compound	symmetry	method	result
rhombohedral Na3Y3TeS8	R-3m	r2SCAN	density-of-states mass of conduction electrons 1.2 mₑ; effective density of states for electrons at T = 300 K 3.2e+19 per cm³; splitting between the lowest and second-lowest conduction bands 0.61 eV; hole effective mass 1.1 mₑ; valence band DOS mass 5.3 mₑ; valence band effective density of states N_v at 300 K 3e+20 per cm³
orthorhombic LaY7O12	I212121	r2SCAN	occupation n_5d per La atom 1.2; band center ε_5d − E_VBM of occupied La states -2.00 eV; occupation n_4f per La atom 0.2; band center ε_4f − E_VBM of occupied La states -1.03 eV; occupation n_4d per Y atom 1.2; band center ε_4d − E_VBM of occupied Y states -1.98 eV